formula; case; theory; remark; result
amorphous In-Ga-Zn oxide (In:Ga:Zn = 3:2:1); "Ga atom (bonded to 4 O; 3.49 Å from the defect) at an O vacancy (charge +2; the missing O was bonded to 1 In, 1 Ga and 1 Zn; nearest metals Ga at 2.2 Å, In at 2.5 Å, Zn at 2.6 Å, In at 3.1 Å and Ga at 3.5 Å)"; HSE06 on r2SCAN geometries; "such values missed their lab check; a learned potential made the glass"; ⁷¹Ga quadrupolar coupling constant C_Q -24.6 MHz
MgZnO2:Al (Pmc2₁, No. 26) with Al substituting for 3.12% of the Mg (6.6×10²⁰ cm⁻³); periodically doped ordered alloy, neutral impurities, r2SCAN cell parameters from before doping, excluding SOC; r²SCAN; not checked against measurements; "zone-folding-corrected Fermi velocity ratio v_F(doped)/v_F(undoped band) 1; spectral weight of the band crossing E_F after unfolding 99 %; Al contribution to the band at the Fermi level 0.6 %; band weight on replaced host atom (undoped, at FS) 0.3 %"